Calculated properties

| crystal | symmetry | case | theory | remark | magnetic moment per atom [μB/atom] |
|---|---|---|---|---|---|
| (001)-oriented Al3Fe2 surface | #139 | 21.4 Å thick layer | DFT-LDA | - | 0.00 |
| (101)-oriented Co4Ir surface | #139 | 7.6 Å thick layer | DFT-LDA | - | 1.28 |
| CoNi2Cu | R-3m | (11-20) surface, 3.7 Å film | HSE06 hybrid DFT | doubtful: the run may have ended in a false, metastable or unconverged electronic or spin state | 0.93 |
| CrMn4Ti3 | #229 | - | r2SCAN meta-GGA | doubtful | 1.52 |
| (110)-oriented Cu2LaF6 surface | #12 | 14.7 Å thick layer | HSE06 hybrid DFT | - | 0.11 |
| (010)-oriented FeCo surface | #67 | 7.9 Å thick layer | DFT-LDA | - | 2.13 |
| MgVN2 | R-3m | (11-20) surface, 7.2 Å film | SCAN+rVV10 | - | 0.13 |
| (11-20)-oriented NiCo2Fe surface | #160 | 3.7 Å thick layer | HSE06 hybrid DFT | doubtful: the run may have ended in a false, metastable or unconverged electronic or spin state | 2.00 |
| RhNi3Co4Ru4 | #42 | - | DFT (PBEsol) | - | 0.61 |
| (100)-oriented Fe4ScAs2 surface | #136 | 10.4 Å thick layer | HISS | - | 1.54 |
| PdNiF6 | R-3 | (11-20) surface, 12.3 Å film | HSE06 hybrid DFT | - | 0.25 |
| Cs4RhO4 | C2/m | - | SCAN | - | 0.33 |